Simulation summary

Task: estimate the DFT-PBEsol result for ZnRhF6 (10-10) [#148] (d_slab = 5.8 Å).
Answer: DOS within ~0.2 eV of EF 0.627 states/eV per atom, spin polarization near EF -97.52 % and maximum spin magnetic moment on a single atom 0.555 μ_B

Task: estimate the SOGGA result for a neutral vacancy on the Zr sublattice (site 3 of 3) in Zr5C4N [#12] (30-site supercell).
Answer: DOS within ~0.4 eV of EF 0.286 states/eV per atom